Simulation summary

compound  symmetry  functional  energy of mixing from PdAgO2 and PtAgO2 in the P2/m structure [meV/atom]
Ag2PtPdO4  P2/m  r2SCAN-L  12.29